Calculated properties

We ran r2SCAN+rVV10 on BaSe₃ (barium triselenide) (P2₁2₁2) and found that its avg. Bader charge (Ba) is 1.48 e and its avg. Bader charge (Se) is -0.49 e.
When KTiIO6 (P312) is calculated with r2SCAN shifted to the HSE06 gap, the real part of the refractive index at 589 nm with the electric field perpendicular to c is 1.94 and the RI at 589 nm (along c) is 1.78.